DFT results

monoclinic hafnium oxide, silicon substituting for hafnium neighboring indium substituting for hafnium (Si_Hf–In_Hf), defect charge of -1 by DFT (r2SCAN) => Bader charge of Hf (one atom 4.3 Å from the defect's centre) 2.65 e, Bader charge of O (one atom 4.3 Å from the defect's centre) -1.30 e, Bader charge of Hf (one atom 4.5 Å from the defect's centre) 2.64 e, Bader charge of Hf (one atom 4.9 Å from the defect's centre) 2.65 e